Calculated properties

Ba2NiPtO6 in P31m, No. 157, spin-restricted
functional: r2SCAN+U
theoretical density: 7.19 g/cc

FeNi2Te in I4/mmm, No. 139
functional: r²SCAN
bulk elastic modulus: 34 GPa

Pb7Cr8PoO32 in P1, No. 1
functional: r²SCAN
formation energy: -1.72 eV per atom

spinel MnCr2S4 in Fd-3m, No. 227
functional: HSE
calculated bandgap: 2.20 eV

Mg2Pt13Ag5 in C2/m, No. 12
functional: r²SCAN
theoretical density: 16.56 g/cc
formation energy ΔEcp relative to the most competing phases: 42 meV/atom
density of states at the Fermi level: 0.78 per eV per atom

C49 ZrSi2
functional: r²SCAN
formation energy: -0.66 eV per atom
observed: formation enthalpy -159.5 kJ/mol (orthorhombic)

Zn2ScTi2TaO10 in Pmmn, No. 59
functional: r²SCAN
theoretical density: 5.26 g/cc
crystal binding energy relative to isolated atoms: 6.22 eV per atom

Ba3Fe2TiO9 in P63mc, No. 186
functional: HSE
calculated bandgap: 2.17 eV

CdHfTa2O8 in C2/c, No. 15
functional: HSE
net magnetization: 0.00 μB per atom

Ra6AgS5 in P-3m1, No. 164
functional: r2SCAN+rVV10
bulk elastic modulus: 37 GPa

TiNi15Cu14H16 in P4, (001) surface
functional: r²SCAN
remark: on the TiNi4H5 side of (001), next to Ni
dissociative adsorption barrier of gas-phase H2 (r2SCAN): 0.14 eV
r2SCAN H2* dissociation barrier: 0.42 eV
H2 dissociation TS energy (r2SCAN): 0.14 eV

TlAl7Cr7SnSb8O48 in P1
functional: r2SCAN+U
formation energy: -2.17 eV per atom

VNi5 in P2/m, No. 10, (201) slab
functional: r²SCAN
surface energy σ: 2.31 J/m²

Li6Nb5SbF36 in P3, No. 143
functional: r2SCAN+rVV10
mean atomic volume: 11.6 Å^3/atom

Ag2In2TiTe4 in P42/mcm, No. 132
functional: r2SCAN+rVV10
formation energy: -0.32 eV per atom

Na3Ba4CuTe4F4 in P-42m
functional: r2SCAN+rVV10
shear elastic modulus: 20 GPa
Young's modulus (Y): 50 GPa

AgBi2O2(PO4) in Pna21, No. 33, (110) slab
functional: r2SCAN+rVV10
ionization potential (IP): 5.71 eV

La3IrO6 in R-3, No. 148
functional: HSE
formation energy: -2.80 eV per atom

PtN2 in Pa-3, No. 205, (100) slab
functional: the study of adsorption in HSE06+D4 (starting from r2SCAN's structures)
remark: at this coverage
ΔE_ads of H (HSE06-D4): 0.26 eV

Fe2Co in P-3m1, (10-13) surface, slab: large
functional: RPBE
ΔE_N (RPBE): -0.84 eV

Mg3Co2Mn2O8 in C2/m, No. 12
functional: r2SCAN+U
theoretical density: 4.67 g/cc
formation energy ΔEcp relative to the most competing phases: 38 meV/atom

La2NiHfO6 in P21/c
functional: r2SCAN+U+rVV10
net magnetization: 0.00 μB per atom

AlZr6N4 in Cmcm, No. 63, neutral nitrogen monovacancy (V_N), nitrogen chemical potential at its upper limit
functional: r²SCAN
formation enthalpy: 3.46 eV

K2OsO3 in Immm, No. 71
functional: r2SCAN+rVV10
theoretical density: 5.15 g/cc
formation energy ΔEcp relative to the most competing phases: 80 meV/atom
crystal binding energy relative to isolated atoms: 4.57 eV per atom